Computed values

formula & symmetry & case & functional & remark & HSE06+D4 adsorption energy of hydrogen [eV] \\
\hline
Ag$_2$MgSiS$_4$(010) surface & No. 7 & slab: large & the study of adsorption in HSE06+D4 (starting from r2SCAN's structures) & at this coverage & 1.42 \\